Computed values

Crystal	System	Functional	Remark	Result
amorphous multicomponent oxide with In, Ga and Zn cations in a mole ratio of 10:1:1	O atom (bonded to 4 In; 3.53 Å from the defect) at interstitial H (charge +1; as a hydroxyl; nearest metals In at 2.8 Å, Zn at 2.8 Å, In at 2.9 Å, Ga at 3.4 Å and In at 3.7 Å)	r²SCAN	not checked against measurements; a learned potential made the glass; includes a lasting rearrangement of the glass; without the cell's charged background, about 0.2 eV higher per unit of positive charge; with the core hole its sign may differ	initial-state O 1s binding-energy shift (relative to its element's mean in the defect-free film) -0.08 eV; initial-state O 1s binding-energy shift (relative to the same atom without the defect) -0.02 eV
heavily N-doped γ-InSe (R3m), [N] = 5.3×10²⁰ cm⁻³ (3.12% of Se sites)	bulk layered host, neutral dopant superlattice, site next to 3 In on the +z side of its layer, pristine r2SCAN+rVV10 lattice constants, dopant site symmetry 3m, without spin-orbit coupling	LAK on r2SCAN+rVV10 geometries	not checked against measurements; another form is close in energy, and other methods may prefer it; its carriers are neither clearly free nor bound; the valence band edge is ill-defined	computed mean energy of the minority-spin N p level in the gap (above the valence band edge) 0.15 eV; computed bottom of the minority-spin N p level in the gap (above the valence band edge) 0.06 eV; computed top of the minority-spin N p level in the gap (above the valence band edge) 0.27 eV; filling of the minority-spin N p level in the gap 2.0 %; share on N of the minority-spin N p level in the gap 38 %
gaseous AlCl3(py)	name: trichloro(pyridine)aluminium	binary-encounter-Bethe (BEB) theory on G0W0 levels//ωB97X-D3(BJ)	not checked against measurements	electron energy at the peak of the ionization cross section 70 eV
low-cristobalite SiO2(101) carrying 4.9 single (Q³) SiOH groups per 100 Å²	reaction Y-O-H* + Sn(NMe2)4 → Y-O-Sn(NMe2)3* + HNMe2 (next cycle's ligand exchange; following O-H* + YCp3 → O-Y(C5H5)2* + CpH and then O-Y(C5H5)2* + H2O → O-Y(C5H5)(OH)* + CpH and then O-Y(C5H5)(OH)* + H2O → O-Y(OH)2* + CpH; the grafted Y is bonded to three O and one OH of the surface), lateral cell size 1.63 nm²	r2SCAN+rVV10	a surface group had already gained or lost an atom, unlike in the equation; the starting fragment isn't quite the equation's	length of the new Sn-O bond in the product 2.02 Å